Simulation summary

* OH-terminated β-Ga2O3(010) with 5.8 terminal and 5.8 bridging hydroxyls per nm², surface Ga atom (bonded to 5 O, and to O of the adsorbate; 1.8 Å below the adsorbate-free surface's top heavy atom) beside the adsorbed product of the step O-GaMe2* + H2O → O-GaMe(OH)* + CH4 (earlier: GaMe3 binds at O-H and loses Me as CH4), surface coverage 0.73 nm⁻²: r2SCAN+rVV10 (remark: the product may have lower forms) minimum bond distance r_min(Ga–O) 1.89 Å, largest bond length d(Ga–O) 2.07 Å, interatomic distance of the Ga-O bond (substrate to adsorbate) 2.09 Å